DFT results

| formula | space group | method | hole mass (harmonic mean over directions) [m_e] |
|---|---|---|---|
| cubic KNaSrSn | F-43m, cubic | TASK | 0.612 |
| ZnSiN2 | R-3m | r2SCAN | 0.669 |